LAK on r²SCAN geometries gives an O atom (bonded to 3 In; 3.81 Å from the defect) at an O vacancy holding one H (charge +1; as H on metal; the missing O was bonded to 4 In; nearest metals In at 2.1 Å, In at 2.2 Å, In at 2.6 Å, In at 2.6 Å and In at 3.7 Å) in amorphous In-Ga-Zn oxide (In:Ga:Zn = 3:1:1) (remark: such values missed their lab check; a learned potential made the glass) a quadrupole coupling C_Q of ¹⁷O of 5.00 MHz. HSE06 hybrid DFT predicts that Ca on Ga's site next to Ge on Ga's site in beta-Ga2O3 [C2/m] (charge +1, spin 1/2, on the Ga site with 4 O at a mean 1.84 Å and the Ga site with 6 O at a mean 2.00 Å, about C1 symmetry, nucleus: Ga with 6 O at 1.94 to 2.09 Å, 4.4 Å from the atom with the most spin) has a quadrupole coupling eQVzz/h of ⁶⁹Ga of 12.3 MHz, a field-gradient asymmetry η of 0.28, a net spin on the atom (in its Voronoi cell) of 0.000 electrons and a net d spin on the atom (in its PAW sphere) of 0.001 electrons. r2SCAN meta-GGA gives Ti on La's site in hexagonal La2O3 [P-3m1] (net spin 0 μB at charge -1 and 1 μB at charge -2) (remark: the spin is unsure; a lower electronic state was found; such energies were too low in their lab check) a vertical photoionization energy (electron release from charge -2) of 1.01 eV. r²SCAN+rVV10 predicts that the band of the bend of CH bonded to two C and Zr (mixed with the rock of CH3 bonded to N; the 3rd highest in wavenumber of 6 such; 2 modes per cell) at the reacting site after the step O-SiMe3* + ZrCp(NMe2)3 → O-Zr(C5H5)(NMe2)2* + SiMe3(NMe2) (earlier: SiMe3(NMe2) binds at O-H and loses NMe2 as HNMe2) on alpha-cristobalite SiO2 (101) surface carrying 4.9 × 10¹⁴ single silanols/cm² (1.6 nm² per periodic cell) (remark: such values missed their lab check in r2SCAN+rVV10; the product may have lower forms) has a harmonic wavenumber of the band's lowest mode of 1087 cm-1 and a harmonic wavenumber of the band's highest mode of 1094 cm-1. LC-ωPBE-D3(BJ)/SMD//B3LYP-D4 predicts that the aqueous oxidation of the Si-Ge bond of SiH2-Ge on an edge of a ten-atom cage cut from silicon and capped with H, as on a (100) face, with Si elsewhere (a cluster model of SiGe) by H2O2 (3 extra explicit H2O, [etchant] = 1 M, multistep oxidation pathway) (remark: this method missed its lab check; the change with temperature is unreliable; ωB97M-V's barriers for Ge and SiGe are far above those from measured etch rates) has a log10 of the Eyring rate per bond in s⁻¹ (80 °C, 1 mol/L of etchant) of -8.1. HSE06 on r²SCAN geometries gives an O atom (bonded to 3 In and 1 Zn at 1.97 to 2.17 Å) in amorphous 3:2:1 indium-gallium-zinc oxide (melt-quench model no. 8, without defects) (remark: such values missed their lab check; a learned potential made the glass; the sign means little, as η is near 1) a quadrupole coupling C_Q of ¹⁷O of 2.99 MHz. DD-PBE0 on HSE06 geometries gives an interstitial O atom neighboring Sc on the Si site (O_i–Sc_Si) in 4H-carborundum (4H polytype, charge 0, spin 1/2, on the quasi-cubic site of Si, about Cs symmetry, nucleus: C with 3 Si at 1.82 to 1.84 Å and 1 Sc at 2.11 Å, 3.18 Å from the atom with the most spin) an isotropic ¹³C hyperfine coupling a of 4.70 MHz, an axial ¹³C hyperfine coupling b (A∥ = a + 2b) of 3.76 MHz and a net spin on the atom (in its Voronoi cell) of 0.032 electrons. PBEsol on r²SCAN+rVV10 geometries predicts that a perovskite cell of 8 SrZrO3 units with 1 of its zirconium atoms replaced by cerium (fully optimized at 0 GPa, space group P-1, pseudocubic axes chosen so that a ≤ b ≤ c) (remark: this method missed its lab check) has an optical permittivity along a of 4.73, an optical permittivity along b of 4.77 and an optical permittivity along c of 4.77. r²SCAN+rVV10 predicts that a shorted Hf0.5Zr0.5O2-based FeCAP (Pca21 phase, (111) orientation) with Pt(111) electrodes (6 cation planes thick, ordered alloy, fcc Pt strained to fit the film, abrupt single-domain model, polarization counted from cubic fluorite, with 1 O removed for each outermost cation at its top interface, polarized away from the top interface, at the interface that the polarization points toward) (remark: not checked against measurements) has a distance from the film's outermost cations to the electrode's first plane of 2.75 Å, a buckling of the electrode's first plane of 0.36 Å, a Bader charge of the nearer half of the electrode of -1.93 e/nm², a mean Bader charge of the film's outermost O of -1.24 e and a greatest height of the film's O beyond its outermost cations of 0.81 Å. r²SCAN+rVV10 on r²SCAN geometries gives the recoil ejection of Cl from the surface of initially bare TiN(111), ending in Ti, then modified (N replaced by 3 Cl: 1.1 per nm²) (outermost Cl atom with 3 Cl-Ti bonds to the surface, recoil along the outward surface normal, 0.93 nm² cell, 0 K) (remark: not checked against measurements) a frozen-atom removal energy (to take neutral Cl far away with every atom frozen) of 5.19 eV. transition-state theory on r²SCAN+rVV10 gives Rh_1 on Re(0001) (remark: this method missed its lab check on barriers) a rate per path of hopping in the easiest direction (25 °C) of 1100 s⁻¹, a rate per path of hopping in the easiest direction (100 °C) of 88000 s⁻¹, a rate per path of hopping in the easiest direction (250 °C) of 1.3e+07 s⁻¹ and a rate per path of hopping in the easiest direction (400 °C) of 2.2e+08 s⁻¹. RPBE on r²SCAN geometries gives one impact of a neutral 50 eV Xe atom on adsorbate-free monoclinic HfO2(-111) (0 K slab, normal-incidence trajectory whose line lies 0.80 Å from O 1.2 Å under the top and 1.59 Å from Hf 1.2 Å under the top) (remark: not checked against measurements; one trajectory, not a mean) a lasting energy change (of the relaxed slab and whatever left it, at rest, over the untouched slab and the free projectile) of 5.60 eV. ωB97X-D3(BJ) predicts that the gas-phase ligand exchange Rh(EtCp)(chd) + Al(CH3)3 → Rh(CH3)(chd) + Al(EtCp)(CH3)2 (chd: 1,3-cyclohexadiene) has a Rh-C distance (new bond in the first product) of 2.03 Å, a Rh-C Mayer bond order (new bond in the first product) of 0.94, a Hirshfeld charge on the Rh in the first product of 0.31 e, a Al-C distance (new bond in the second product) of 2.25 Å, a Al-C Mayer bond order (new bond in the second product) of 1.87 and a Hirshfeld charge on the Al in the second product of 0.48 e. DFT-LDA predicts that wurtzite Zn0.67Mg0.33O with La on 8.33% of the cation sites and compensating vacancies on 4.17% of the cation sites (stress-free, one quasi-random Zn26Mg16La4O48 cell, uniform polarization reversal through the layered hexagonal structure) (remark: not checked against measurements; includes an atom's hop to another site) has a spontaneous polarization (half the charge switched along c) of 83.1 μC/cm². DD-RSH-CAM gives Cu on Zr's site in ZrO2 [Pca21] (remark: a further charge may be stable; this method missed its lab check) a highest stable charge of 1 e. PBEsol ΔSCF on r²SCAN geometries gives N on the O site neighboring B on the Mg site (N_O–B_Mg) in magnesium monoxide (MgO) (charge -2, atom: N with 1 B at 1.34 Å and 5 Mg at 2.07 to 2.18 Å, part of the defect) (remark: such values missed their lab check) a core-level N 1s binding-energy shift (relative to N on O's site at charge -1) of 1.62 eV. optB88-vdW//rev-vdW-DF2 gives H loss from adsorbed SiH4 to give SiH3* and H* on the Ni/Si termination of NiSi(111) after preadsorption of 8.6 CO/nm² (slab cell with a surface area of 1.16 nm²) (remark: not checked against measurements; the surface itself rearranges; the layer rearranges into a higher form than its reference, and a lower one may exist) a reaction energy (each species adsorbed separately) of -0.44 eV. r²SCAN on HSE06 geometries predicts that Y on the Al site neighboring Mg on the Al site (Y_Al–Mg_Al) in α-aluminium oxide [R-3c] (charge +2, spin 3/2, about C1 symmetry, nucleus: O with 3 Al at 1.87 to 2.02 Å, 4.75 Å from the atom with the most spin) has a quadrupole coupling eQVzz/h of ¹⁷O of -9.33 MHz and a net spin on the atom (in its Voronoi cell) of 0.567 electrons. r²SCAN with a full core hole gives an O atom (neighbours Zn at 2.01 Å (which has 4 O), Zn at 2.03 Å (4 O), In at 2.04 Å (5 O), In at 2.18 Å (6 O)) in amorphous 5:1:6 indium-gallium-zinc oxide (undefected host, quenched structure no. 7, broadening width 1 eV, energies corrected to reproduce the experimental peak in ZnO) (remark: such values missed their lab check; a learned potential made the glass) an onset of the O K-edge absorption (where the cross-section reaches 0.25 Mb) of 531.78 eV, a centroid of the O K-edge absorption (over 528 to 548 eV) of 538.48 eV, a peak energy of the O K-edge absorption (1st of 3 peaks) of 533.9 eV, a peak energy of the O K-edge absorption (2nd of 3 peaks) of 539.0 eV and a peak energy of the O K-edge absorption (3rd of 3 peaks) of 541.9 eV. HISS predicts that the oxygen vacancy with added hydrogen near the interface between Si4O5N2 and (001) silicon (0.6 Å from interface 1 on the amorphous Si4O5N2 side) (remark: one site in one model; not checked against measurements) has a binding energy (positive if bound) relative to a free H atom (charge +1 before and after) of 4.14 eV, a binding energy (positive if bound) relative to a free H atom (charge 0 before and after) of 3.30 eV, a binding energy (positive if bound) relative to a free H atom (charge -1 before and after) of 4.17 eV, a binding energy (positive if bound) relative to a free H atom (Fermi level at the VBM of Si) of 3.80 eV, a binding energy (positive if bound) relative to a free H atom (Fermi level at mid-gap of Si) of 3.30 eV and a binding energy (positive if bound) relative to a free H atom (Fermi level at the CBM of Si) of 3.80 eV. RPBE//rev-vdW-DF2 gives TaBr5* on TaSi2(10-12) (Si-terminated) with 7.9 Cl per nm² pre-adsorbed (slab cell with a surface area of 1.53 nm²) (remark: the same calculation in rev-vdW-DF2 missed its lab check on clean surfaces; the surface itself rearranges; the layer rearranges into a lower form than its reference; an adsorbed state may be short-lived; may include a further rebuilding of the surface; the clean surface was searched harder than the layer; it binds differently on the clean surface) a change in adsorption energy from the clean surface (positive if weaker) of 0.73 eV. ωB97X-D3(BJ) predicts that the transition state of the gas-phase protolysis SiH(N(CH3)2)3 + CH3SH → Si(N(CH3)2)3(SCH3) + H2 (on the singlet potential energy surface) has a Si-H distance (breaking bond) of 1.78 Å, a Si-H Mayer bond order (breaking bond) of 0.37, a H-S distance (breaking bond) of 1.72 Å, a H-S Mayer bond order (breaking bond) of 0.33, a Si-S distance (forming bond) of 2.54 Å and a Si-S Mayer bond order (forming bond) of 0.66. PBE0-D3(BJ)/SMD//B3LYP-D4 predicts that the reaction Si(SiH3)(OH)2-SiH3 + H2O (Si-Si cleavage, aqueous, Si cluster model) (associative path, 1 extra explicit water, pure water) (remark: this method missed its lab check; the change with temperature is unreliable) has a log10 of the Eyring rate per bond in s⁻¹ (80 °C, in pure water) of -4.7 and a log10 of the Eyring rate per bond in s⁻¹ (160 °C, in pure water) of -2.7. CCSD(T)//ωB97X-D3(BJ) gives the gas-phase dissociative ionization e⁻ + BMe2(OCH2CF3) → BMe(OCH2CF3)⁺ + CH3 + 2 e⁻ (remark: not checked against measurements) a thermochemical threshold energy at 0 K of 10.56 eV. PW6B95-D3(BJ)//ωB97X-D3(BJ) gives the pre-reaction complex for the gas-phase abstraction reaction HfF4 + SiCl3 → HfF3 + SiCl3F (multiplicity = 2) (remark: not checked against measurements; strong spin-orbit coupling is left out) an enthalpy at 298 K relative to the separated reactants of -22.3 kJ/mol. DD-PBE0 on HSE06 geometries predicts that Ni on the Si site (Ni_Si) in zincblende Si0.5Ge0.5 (ordered alloy, spin-1/2 defect with charge +1, symmetry close to C_3v) (remark: sensitive to the k-mesh) has a net spin on all the Ge atoms of 0.38 electrons, a net spin on all the Ni atoms of 0.38 electrons and a net spin on all the Si atoms of 0.24 electrons. optB88-vdW//rev-vdW-DF2 predicts that the reaction Mo(CH3NCH2)(N(CH3)2)3* → Mo(N(CH3)2)3* + CH3NCH2* on Mo/Si-terminated tetragonal MoSi2(110) (remark: the same calculation in rev-vdW-DF2 missed its lab check) has an activation barrier from the adsorbed reactant of 0.94 eV. r2SCAN meta-GGA gives Cd on the Si site (Cd_Si) in dinickel silicide (Ni2Si) [Pnma] a Bader charge of Cd of 0.23 e, a magnetic moment of Cd of 0 μB, a relaxation volume of 8.5 Å³, a shortest Cd-Ni distance of 2.46 Å and a shortest Cd-Si distance of 3.06 Å. r²SCAN with a full core hole predicts that an O atom (neighbours Ga at 1.85 Å (which has 4 O), Ga at 1.91 Å (5 O), Ga at 1.95 Å (5 O)) in gallium zinc oxide (amorphous, 5 Ga per 1 Zn) (undefected host, quenched structure no. 5, broadening width 1 eV, energies corrected to reproduce the experimental peak in ZnO) (remark: not checked against measurements; a learned potential made the glass) has a peak cross-section of the O K-edge absorption (1st of 3 peaks) of 1.51 Mb, a peak cross-section of the O K-edge absorption (2nd of 3 peaks) of 0.65 Mb and a peak cross-section of the O K-edge absorption (3rd of 3 peaks) of 0.50 Mb. PBE0-D3(BJ)/SMD//B3LYP-D4 gives the aqueous cleavage of the Si-O bond of Si(NH2)3-OSiH3 (a cluster model of silicon oxynitride) by two HF (3 further explicit waters, etchant at 1 mol/L, its parts already together, associative path) (remark: this method missed its lab check) a Gibbs energy of the third intermediate relative to the separated reactants (adduct, 25 °C) of -100.7 kJ/mol, a Gibbs energy of the fourth transition state relative to the separated reactants (Si-O breaks, 25 °C) of -28.2 kJ/mol and a Gibbs energy of the product complex relative to the separated reactants (25 °C) of -84.0 kJ/mol. HSE06+D3(BJ)//r²SCAN+rVV10 gives a cluster of 2 Fe atoms on Si(111) with each top Si atom bonded to one CH3 (lowest-lying isomer found, unreacted with the support) (remark: the same calculation in r2SCAN+rVV10 missed its lab check; an atom lies within the surface; the lowest form lies wholly beneath the top layer; the flat form isn't level) a binding energy per atom against free atoms (positive if bound) of 2.22 eV. r²SCAN on r²SCAN+rVV10 geometries predicts that the reaction S-S + HCl → S-Cl + H-S of one molecule with one S-S bond in GeS2 with an amorphous structure (at one 2.06 Å bond picked for a low transition state, with the attacked S bonded to 1 S and 1 Ge, and the leaving S to 2 S at an angle of 107° to the bond) (remark: barely checked against measurements; a learned potential made the glass; probably about 0.2 eV too low, to judge by coupled cluster on molecules; the highest of 3 saddles; a higher saddle may lie on the way) has a transition-state energy (relative to the free gas and the empty glass) of 1.34 eV and an activation barrier (from the molecule's lowest state beside the bond) of 1.24 eV.